1. Cs2HgPo2 in P-1: HSE06 calculated band gap 1.5 eV
2. YCu$_{2}$GeAs in I4mm, cell parameters taken from YRu$_{2}$GeAs: LDA calculated band gap 0.0 eV
3. Ca2BiBr in R-3m: HISS+SOC calculated band gap 0.7 eV
4. platinum nitride (PtN$_{2}$) in Pa-3, (001) in-plane biaxial strain of +1.6%: HSE06 calculated band gap 2.1 eV
5. silver indium scandium oxide (Ag$_{2}$InScO$_{4}$) in P-3m1: r2SCAN calculated band gap 1.2 eV
6. Mg$_{5}$ZnS$_{2}$Se$_{2}$Te$_{2}$ in P1: HSE06 calculated band gap 2.6 eV
7. Zr$_{2}$NS in P6$_{3}$/mmc, cell parameters taken from Zr$_{2}$CS: HSE06 calculated band gap 0.0 eV
8. scandium lead sulfide (Sc$_{2}$PbS$_{4}$) in R-3m: BEEF-vdW calculated band gap 0.0 eV
9. Ag2CuAsS4 in I-4: r2SCAN calculated band gap 0.6 eV
10. ZrPtSe$_{2}$Te$_{2}$ in P3m1, ε_[11-20] = +1.5%, uniaxial: rVV10 calculated band gap 0.0 eV
11. LaEr2Tl in P4/mmm: PBEsol calculated band gap 0.0 eV
12. lithium tantalum niobium oxide (Li$_{2}$TaNb$_{5}$O$_{16}$) in P1: HSE06 calculated band gap 4.4 eV
13. strontium lanthanum zinc oxide (SrLa$_{2}$ZnO$_{5}$) in I4/mcm: HSEsol calculated band gap 4.7 eV
14. hafnium zirconium titanium arsenide (HfZrTi$_{2}$As$_{2}$) in I4mm, under 5 GPa: r2SCAN calculated band gap 0.0 eV
15. Cd$_{5}$S$_{2}$Se$_{2}$Te in R3m: TM calculated band gap 0.0 eV
16. ordered In$_{0.375}$Ga$_{0.625}$As in P3m1: N12-SX calculated band gap 0.7 eV
17. CaV2PdO8 in P-3, on the lattice of BaV2PdO8: HSE06 calculated band gap 3.4 eV
18. TiZr$_{4}$S$_{3}$Se$_{7}$ in P3m1: r²SCAN+rVV10 calculated band gap 0.3 eV
19. ordered Mg$_{0.5}$Zn$_{0.5}$Se in P-4m2, under 2 GPa: HSE06 calculated band gap 3.0 eV
20. Zr6PdSb in Pm-3: PBEsol calculated band gap 0.0 eV
21. TiAg intermetallic in P-3m1, 2/2 superlattice: rMS-RPBEl calculated band gap 0.0 eV
22. InGa$_{2}$AlSbAs$_{3}$ in Amm2: r²SCANh calculated band gap 0.5 eV
23. Au5Sn in R32: HISS calculated band gap 0.0 eV; vs experiment: band gap 0 eV (a metal, no gap)
24. trigonal BaSi$_{2}$, (0001) in-plane biaxial strain of +0.75%: PBEsol+D3 calculated band gap 0.0 eV; vs experiment: unstrained BaSi2 (phase not stated): band gap 1.3 eV (indirect, approximate)
25. Au$_{2}$Ga$_{2}$P$_{2}$SbAs in P2: r²SCAN+rVV10 calculated band gap 0.0 eV
26. TiOsIrAl intermetallic in F-43m: TPSS calculated band gap 0.1 eV
27. strontium copper yttrium selenide (SrCuYSe$_{3}$) in P2$_{1}$/m, cell parameters taken from SrCuBiSe$_{3}$: revPBE0 calculated band gap 2.3 eV
28. ScCuSe2 in P-421m, on the lattice of ScCuS2: HSE06 calculated band gap 1.5 eV
29. magnesium hafnium titanium nitride (Mg$_{2}$HfTiN$_{4}$) in P2/m: DD-RSH-CAM calculated band gap 1.9 eV
30. LuTiGe in P4/nmm: HSE06 calculated band gap 0.0 eV
31. Sn5S2Se2Te in R3m, on the lattice of Ge5S2Se2Te: LDA calculated band gap 0.0 eV
32. rubidium niobium selenide (RbNbSe$_{3}$) in Cmc2$_{1}$: HSE06 calculated band gap 0.0 eV